| crystal | space group | system | method | remark | result |
|---|---|---|---|---|---|
| Ti4Pd2Si3Ge | Amm2 | - | LDA | - | density of states within about 0.4 eV of the Fermi level 0.607 states/eV per atom; energy of mixing from Ti2PdSi2 and Ti2PdGe2 in the P4/mbm structure 2.601 meV/atom |
| rocksalt ZrC | #225 | Ir substituting for Zr (Ir_Zr), 1 in every 16 substituted | r2SCAN | - | density of states within about 0.4 eV of the Fermi level 0.266 states/eV per atom |
| tetragonal Y2IrGa | #123 | neutral Ir vacancy defect (v_Ir), supercell size: 32 atoms, reference: pure elements | PBEsol | - | formation energy 1.16 eV |
| trigonal Pd2TlSe3 | #164 | Ir substituting for Pd (Ir_Pd) (6-fold site), 1 in every 12 substituted | vdW-DF-C09 | doubtful: it includes the strain energy of another functional's geometry | substitution energy 0.56 eV |
| In3GaAs2Sb2 | C2/m | (100) surface, 13.4 Å film | r2SCAN | - | work function 4.04 eV |
| ZrPd2Sn | Fm-3m | - | PBEsol | - | calculated band gap 0.00 eV |
| orthorhombic GaAl2In3P3Sb3 | #25 | - | r2SCAN | - | hole mass (harmonic mean over directions) 0.243 m_e; shear modulus (Hill average) 33.66 GPa; Young's modulus (Hill average) 85.20 GPa; energy of mixing from GaAl5P3Sb3 and GaIn5P3Sb3 in the Pmm2 structure 5.011 meV/atom; Poisson's ratio (Hill average) 0.266; Vickers hardness (empirical estimate) 5.083 GPa |
| MgHfNiZn | F-43m | (110) surface, 6.7 Å film | r2SCAN | - | mean distance to the nearest neighbour 2.612 Å; distance between the film's outermost nuclei 4.900 Å; shortest distance between two atoms 2.476 Å |